According to r2SCAN+rVV10, InSBr (P21/c, No. 14) has a hole mass (at 7° from the normal to the bc plane) of 0.99 m_e, a hole mass (along b) of 2.9 m_e and a hole mass (at 7° from c) of 5.2 m_e. According to r2SCAN, Pr4O3Br4 (Pmm2, No. 25) has a hole mass (along b) of 3.7 m_e, a hole mass (along a) of 5.1 m_e and a hole mass (along c) of 45 m_e. According to r2SCAN+rVV10, Cs2PaCl2F4 (C2/m, No. 12) has a hole mass (along c) of 27 m_e. At the r2SCAN level, LaSiO3F (P-62c, No. 190) shows a hole mass (in the ab plane) of 12 m_e and a hole mass (along c) of 1.0 m_e. According to r2SCAN+rVV10, K2SnBr4 (P21212) has a hole mass (along b) of 0.66 m_e, a hole mass (along a) of 2.3 m_e and a hole mass (along c) of 2.6 m_e. At the r2SCAN level, MgAl2TeS6 (C2/c, No. 15) shows a hole mass (at 11° from [101]) of 0.75 m_e, a hole mass (along b) of 2.6 m_e and a hole mass (at 23° from [10−1]) of 2.7 m_e. According to r2SCAN, SrAgRhF6 (P312, No. 149) has a hole mass (along c) of 14 m_e. According to r2SCAN, NaLi2GdBi2 (P-3m1, No. 164) has a hole mass (in the ab plane) of 1.1 m_e and a hole mass (along c) of 0.12 m_e. According to r2SCAN+rVV10, Sb16Se21S3 (P-1, No. 2) has a hole mass (along [1−10]) of 0.77 m_e, a hole mass (along [110]) of 1.2 m_e and a hole mass (normal to the ab plane) of 2.8 m_e. According to r2SCAN+rVV10, Cu2CdTe3O8Cl2 (P2/c, No. 13) has a hole mass (along c) of 3.4 m_e, a hole mass (along b) of 4.9 m_e and a hole mass (normal to the bc plane) of 48 m_e. At the r2SCAN level, Ra2SrTi3O9 (Cmm2) shows a hole mass (along a) of 1.1 m_e and a hole mass (along b) of 1.2 m_e. According to r2SCAN+rVV10, C8H10O4 (P-1, No. 2) has a hole mass (at 4° from a) of 14 m_e.